MgZn₂Se₃(112̄0) surface (space group P3m1, no. 156), 8.1 Å slab
functional: SevenNet-l3i5 (machine-learned potential)
E_surf: 0.38 J/m^2

aluminum arsenide(110) surface, 6.0 Å slab
functional: PET-OMAD-S (machine-learned potential)
E_surf: 0.82 J/m^2

Rb₂Pd₃Se₄(010) surface (space group Fddd, no. 70), 5.5 Å slab
functional: PBEsol
E_surf: 0.72 J/m^2

HfIrSi₂(100) surface (space group Pmn2₁, no. 31), 8.1 Å slab
functional: PBEsol
remark: doubtful: it includes the strain energy of another functional's geometry
E_surf: 1.71 J/m^2

Li₃PS₂Se₂(100) surface (space group P4̄2₁m, no. 113), 6.2 Å slab
functional: r2SCAN
remark: doubtful: it includes the strain energy of another functional's geometry
E_surf: 0.26 J/m^2

titanium monosilicide(010) surface (space group Cmmm, no. 65), 10.5 Å slab
functional: PBE
E_surf: 1.15 J/m^2

tricobalt boride(001) surface (space group Pnma, no. 62), 6.5 Å slab
functional: PBEsol
E_surf: 3.06 J/m^2

IrCuAl₂(101̄0) surface (space group P6₃mc, no. 186), 3.6 Å slab
functional: PBEsol
E_surf: 2.29 J/m^2

V2CO (space group R-3m), (11-20) surface, 5.8 Å film
functional: SevenNet-l3i5 (machine-learned potential)
E_surf: 2.20 J/m^2

tin antimonide(100) surface (space group I4̄m2, no. 119), 14.9 Å slab
functional: MACE-MPA-0 (machine-learned potential)
E_surf: 0.31 J/m^2

Hf2ZrMoPb2 (space group Immm), (001) surface, 22.7 Å film
functional: LDA
remark: doubtful: it includes the strain energy of another functional's geometry
E_surf: 0.72 J/m^2

Zr₄TiC₅(100) surface (space group C2/m, no. 12), 9.5 Å slab
functional: r2SCAN
remark: doubtful: it includes the strain energy of another functional's geometry
E_surf: 3.82 J/m^2